1. reaction Ru(CH3)Cp(CO)2* → Ru(CH3)(CO)2* + (Cp)* on Ru(0001): r2SCAN+rVV10//rev-vdW-DF2 (remark: this method puts whole depositions too far uphill) energy of reaction with all species adsorbed separately -1.06 eV
2. step in which adsorbed MoF₆ and adsorbed Al react to give adsorbed MoF₅ and adsorbed AlF on Mo(110): r2SCAN+rVV10//rev-vdW-DF2 (remark: this method puts whole depositions too far uphill; an adsorbed state has a lower form, perhaps behind a barrier) energy of reaction with all species adsorbed separately -2.55 eV